We ran r2SCAN on Cs3NaHg2F8 (P-3m1) and found that its minimum mercury–fluorine bond distance d_min is 2.08 angstrom, its minimum sodium–fluorine bond distance d_min is 2.30 angstrom and its minimum cesium–fluorine bond distance d_min is 2.82 angstrom.
When zinc indium titanium fluoride (ZnInTiF6) (C2/c) is calculated with r2SCAN+U, the minimum titanium–fluorine bond distance d_min is 1.98 angstrom, the minimum zinc–fluorine bond distance d_min is 2.02 angstrom and the minimum indium–fluorine bond distance d_min is 2.75 angstrom.